Sc3Mo4 (space group I4/mmm, tetragonal), (100) surface, 7.9-Å-thick slab by AM05 => mean density of states in a window of roughly ±0.2 eV centred on EF 1.511 states/eV per atom
MgTaN2 (space group I41/amd), (101) surface, 11.5 Å film by r²SCAN+SOC => mean density of states in a window of roughly ±0.2 eV centred on EF 0.223 states/eV per atom
Rh4NiIn5 (space group P4/mmm, tetragonal), (101) surface, 9.2-Å-thick slab by r²SCAN+rVV10 => mean density of states in a window of roughly ±0.2 eV centred on EF 0.598 states/eV per atom
Pd3ZnIn2 (space group P4/mmm) by GGA-PBEsol => mean density of states in a window of roughly ±0.2 eV centred on EF 0.354 states/eV per atom
V4N2PAs (space group P-6m2), (11-20) surface, 6.0 Å film by r²SCAN+SOC => mean density of states in a window of roughly ±0.2 eV centred on EF 0.807 states/eV per atom
MoCo8 (space group I4/mmm, tetragonal), (001) surface, 5.2-Å-thick slab by GGA-PBEsol => mean density of states in a window of roughly ±0.2 eV centred on EF 1.646 states/eV per atom, spin polarization near EF -67.45 %, maximum atom-resolved spin moment 1.686 μ_B
Hf2ZrC2N (space group P-3m1, trigonal), (11-20) surface, 9.8-Å-thick slab by GGA-PBEsol => mean density of states in a window of roughly ±0.2 eV centred on EF 0.324 states/eV per atom
ZrGaSe (space group P4/nmm, tetragonal) by r²SCAN => mean density of states in a window of roughly ±0.2 eV centred on EF 0.475 states/eV per atom
Hf2TaC2N (space group P3m1) by LDA (VWN) => mean density of states in a window of roughly ±0.2 eV centred on EF 0.270 states/eV per atom
Ti4Ir2Co (space group R-3m, rhombohedral), (0001) surface, 13.8-Å-thick slab by BEEF-vdW => mean density of states in a window of roughly ±0.2 eV centred on EF 0.813 states/eV per atom, spin polarization near EF 34.88 %, maximum atom-resolved spin moment 0.985 μ_B
CuInSn (space group P4/nmm, tetragonal), (100) surface, 11.2-Å-thick slab by r²SCAN+D3(BJ) (remark: doubtful) => mean density of states in a window of roughly ±0.2 eV centred on EF 0.423 states/eV per atom
Pd8AuSn6 (space group R-3), (0001) surface, 10.9 Å film by r²SCAN (remark: doubtful) => mean density of states in a window of roughly ±0.2 eV centred on EF 0.378 states/eV per atom
MgY4In3, (100)-oriented film, approximately 10 Å thick, {110} in cubic notation, with lead replacing the outermost indium by GGA-PBEsol => mean density of states in a window of roughly ±0.2 eV centred on EF 0.840 states/eV per atom
HfZr2Cu (space group P4/mmm, tetragonal), (110) surface, 11.1-Å-thick slab by mBEEF => mean density of states in a window of roughly ±0.2 eV centred on EF 1.232 states/eV per atom
ScZr2Ni2 (space group P4/mbm, tetragonal), (101) surface, 10.4-Å-thick slab by vdW-DF3-opt2 => mean density of states in a window of roughly ±0.2 eV centred on EF 1.103 states/eV per atom
Ti4TaN4 (space group I4/m, tetragonal), (100) surface, 10.0-Å-thick slab by GGA-PBEsol => mean density of states in a window of roughly ±0.2 eV centred on EF 0.559 states/eV per atom